First-principles data

Calculations on WAlSe4 (space group Cmmm) with optB88-vdW yield a volume of 22.8 Å³ per atom.
With SevenNet-0+D3(BJ) (machine-learned potential), we obtain for Sr2CAs2ClBr (space group Cm) (-1.5% uniaxial strain along [010]) (remark: doubtful: it relaxed to a cell whose proportions differ from the given one's by over 8%) an energy relative to the unstrained cell of -0.059 meV/atom and a uniaxial stress, positive in tension of 0.054 GPa.
Calculations on ScTiP2 (space group R-3m) with AM05 yield a density of states within about 0.2 eV of the Fermi level of 0.520 states/eV per atom and a mean Fermi velocity of 4.308 10⁵ m/s.
With GGA-PBEsol, we obtain for WTiPd4 (space group P4/mmm) a lowest optical phonon at the zone centre (negative if imaginary) of 72.67 cm⁻¹, a resistivity from phonons at 300 K (in the basal plane) of 13.82 μΩ cm, a resistivity from phonons at 300 K (along c) of 39.72 μΩ cm, an electron-phonon coupling constant λ of 0.422 and an electrons' mean free path at 300 K of 6.212 nm.
Calculations on CsNa2As (space group Fm-3m) with r2SCAN meta-GGA yield a hole mass (harmonic mean over directions) of 0.307 m_e.
With GGA-PBEsol, we obtain for SrPbSn2O6 (space group Imm2) a transverse speed of sound in a polycrystal of 2.901 km/s and an elastic Debye temperature of 406.6 K.
With HSE06 hybrid DFT, we obtain for Ga3Al2BN6 (space group P3m1) a volume of 10.1 Å³ per atom.
Calculations on In3Ir2Ag (space group P4/mmm) (on the lattice of Cd3Ir2Ag) with r2SCAN meta-GGA (remark: without LO-TO splitting) yield a highest zone-center phonon of 184 cm⁻¹.
With HSE06 hybrid DFT, we obtain for WCuAl (space group P3_112) (remark: without LO-TO splitting) a highest zone-center phonon of 362 cm⁻¹.
Calculations on Zr2SSeTe2 (space group P3m1) with DFT-LDA yield a volume of 25.1 Å³ per atom.
With TM, we obtain for Ta2WMoN4 (space group Pmm2) a density of states within about 0.2 eV of the Fermi level of 0.400 states/eV per atom.
Calculations on GeSi9 (space group Imm2) with PET-OMAD-S (machine-learned potential) (remark: without LO-TO splitting) yield a highest zone-center phonon of 500 cm⁻¹.
With GGA-PBEsol, we obtain for GaAl2BP4 (space group P3m1) a theoretical band gap of 0.75 eV.
Calculations on Cu3InFe2S6 (space group C2) with GGA-PBEsol (remark: not the ground state) yield a formation energy of -0.36 eV per atom.
With WC, we obtain for Cd4LaY (space group F-43m) a density of states within about 0.2 eV of the Fermi level of 0.829 states/eV per atom.
Calculations on WAlO4 (space group Cmmm) (+2.4% biaxial strain in the (010) plane) with HSE06 hybrid DFT (remark: without LO-TO splitting) yield a highest zone-center phonon of 854 cm⁻¹.